According to optB88-vdW//rev-vdW-DF2, the reaction 3 Al(CH3CH(CH2)CH3)3(g) + 2 Ni(PF3)4(g) → Ni2Al3(s) + 9/2 CH3CH(CH3)CH3(g) + 9/2 CH3C(CH2)CH3(g) + 8 PF3(g) (remark: this method missed its lab check, putting depositions too far uphill) has an electronic reaction energy of 1.08 eV, a reaction free energy with each gas at 1 bar (200 °C) of -8.49 eV, a reaction free energy with each gas at 1 bar (300 °C) of -10.32 eV and a reaction free energy with each gas at 1 bar (400 °C) of -12.12 eV.

According to r2SCAN ΔSCF on r2SCAN+rVV10 geometries, a W atom (in Cl4W; bonded to 4 Cl, and to 4 Co of the surface) of the adsorbed product of the step WCl5 → WCl4* + Cl* on pristine cobalt (0001) substrate (adsorbed at an areal density of 1.19/nm²) (remark: its lab check passed, but had no case like this; the program warned about the relaxation's electronic state; its calibration, in a metal, may not carry over; the product may have lower forms; about the mean of a spin-split line; may include a change of magnetic state; less sure for a transition metal in a compound) has a core-level W 4f7/2 binding energy (from the Fermi level, calibrated to one measured line) of 31.98 eV.